{"compound": "Tl2Cu2GeTe4", "space_group": "Fmm2", "system": "(010) surface", "method": "DFT-r2SCAN", "remark": "may be polar", "surface energy per unit area [J m⁻²]": 0.32}
{"compound": "Mg2GeO4", "space_group": "Imma", "system": "(110) surface", "method": "DFT-r2SCAN", "surface energy per unit area [J m⁻²]": 1.13}
{"compound": "BiAl₂S₄", "space_group": "P4/nnc, No. 126", "system": "(210) slab", "method": "DFT-r2SCAN", "surface energy per unit area [J m⁻²]": 0.36}
{"compound": "MoGa₁₅Ge₄Sb₈Te₄", "space_group": "P1, No. 1", "system": "(11̄1) slab", "method": "r2SCAN+rVV10", "surface energy per unit area [J m⁻²]": 0.75}
{"compound": "lithium cadmium vanadate", "space_group": "Cmcm, No. 63", "system": "(100) slab", "method": "r2SCAN+U", "surface energy per unit area [J m⁻²]": 0.74}
{"compound": "Sc₅Si₃", "space_group": "P6₃/mcm, No. 193", "system": "(0001) slab", "method": "DFT-PBEsol", "surface energy per unit area [J m⁻²]": 1.51}
{"compound": "Ba₄Zr₃TiO₁₂", "space_group": "I4mm, No. 107", "system": "(110) slab", "method": "DFT-r2SCAN", "surface energy per unit area [J m⁻²]": 1.51}
{"compound": "Cu₃NbO₄", "space_group": "I4̄2m, No. 121", "system": "(101) slab", "method": "DFT-r2SCAN", "remark": "perhaps lowered by a distortion", "surface energy per unit area [J m⁻²]": 0.31}
{"compound": "FeCo₃", "space_group": "Pm3̄m, No. 221", "system": "(221) slab", "method": "DFT-r2SCAN", "surface energy per unit area [J m⁻²]": 2.67}
{"compound": "ThCo3Si2", "space_group": "P6/mmm", "system": "(10-11) surface", "method": "DFT-r2SCAN", "surface energy per unit area [J m⁻²]": 1.86}
{"compound": "Ba₄ZrN₄", "space_group": "P1̄, No. 2", "system": "(101) slab", "method": "DFT-r2SCAN", "surface energy per unit area [J m⁻²]": 0.54}
{"compound": "Mg₈Se₇S", "space_group": "F4̄3m, No. 216", "system": "(110) slab", "method": "DFT-r2SCAN", "surface energy per unit area [J m⁻²]": 0.55}